Q: What does r2SCAN+D4 give for Cs2H2SSe (P-1)?
A: The mean electron effective mass is 0.40 m_e.

Task: estimate the HSE06 hybrid DFT result for a 2D sheet of Ge2 S3 Te1 (in-plane εxx = εyy = -0.8%).
Answer: calculated band gap 0.00 eV

Task: estimate the r2SCAN meta-GGA result for Au3 Mn1 Ti4 (P4/mmm, #123).
Answer: density of states within about 0.2 eV of the Fermi level 0.679 states/eV per atom, spin polarisation near the Fermi level 6.08 % and largest spin moment on one atom 0.824 μB

Q: What does TASK give for NaC9H7O7 (P-1, #2)?
A: The calculated band gap is 3.91 eV.

Q: What does MS0 give for B1 Nb1 (Pnma, #62)?
A: The density of states within about 0.4 eV of the Fermi level is 0.220 states/eV per atom.

Task: estimate the DFT (PBEsol) result for CoOF (P41212) (remark: not the ground state).
Answer: volume 9.5 Å³/atom

Q: What does DFT (PBEsol) give for Fe2CoPt (P-6m2)?
A: The formation energy is 0.05 eV/atom.

Task: estimate the EV93 result for Ba1 K2 Mn1 O8 V2 (P-3m1, #164) (+2% (11-20) biaxial strain, out-of-plane dimension fixed) (remark: doubtful).
Answer: hole mass (harmonic mean over directions) 8.609 m_e

Q: What does HSE06+D3 give for C2H12Ga2N2 (P21/c, #14) (at 2 gigapascals)?
A: The longest distance from N to its first shell of neighbours is 1.020 Å and the change in volume is -13.00 %.

Task: estimate the DFT (PBEsol) result for NaCl-type SnTe (ε_[111] = +1%, uniaxial).
Answer: reflectance at 589 nm 72.82 %, refractive index at 589 nm 3.191, extinction coefficient at 589 nm 5.421, refractive index at 193 nm 1.476 and extinction coefficient at 193 nm 2.111
In the lab, unstrained SnTe (Fm-3m) shows a refractive index of 6.5 (at 1000 nm, 298 K).

Task: estimate the HSE06 hybrid DFT result for Co1 In1 Mn2 N1 (P4/mmm, #123) (+2% (001) biaxial strain, out-of-plane dimension fixed).
Answer: calculated band gap 0.00 eV

Task: estimate the HSE06+D3 result for C1 Cu1 N1 (P6mm, #183) (in the unit cell of AuCN) (remark: doubtful: two programs disagree under rev-vdW-DF2).
Answer: calculated smallest direct gap 3.538 eV

Task: estimate the HSE12s result for Hf5 Sb4 (I4/m, #87) (in the unit cell of Hf5Bi4).
Answer: calculated band gap 0.00 eV

Task: estimate the r2SCAN meta-GGA result for Cs1 F5 K1 Mo1 O1 (Imm2, #44).
Answer: calculated band gap 1.69 eV

Task: estimate the DFT-LDA result for Cu1 O3 Sn2 (P4mm, #99) (ε_[110] = -1.5%, uniaxial).
Answer: density of states within about 0.4 eV of the Fermi level 0.307 states/eV per atom

Q: What does r2SCAN+rVV10 give for Ge4 S7 Sb2 (R-3m, #166) (ε_[1-100] = -1%, uniaxial)?
A: The volume is 21.2 Å³/atom.